Compound; System; Functional; Remark; Outward E_kin of HfCl2O after escape (estimate for 23.12 eV recoil) [eV]; Outward E_kin of HfCl2O after escape (estimate for 24.39 eV recoil) [eV]; Outward E_kin of HfCl2O after escape (estimate for 32.89 eV recoil) [eV]
monoclinic HfO2(-111), initially bare, with O replaced by 2 Cl at 3.1 per nm²; recoil ejection of Hf from the surface, kick along the outward normal to the Hf atom, which has 4 Hf-O and 2 Hf-Cl bonds to the surface and lies 2.33 Å below the highest atom, 1.31 nm² cell at 0 K; r2SCAN molecular dynamics; not checked against measurements; 0.12; 0.71; 9.52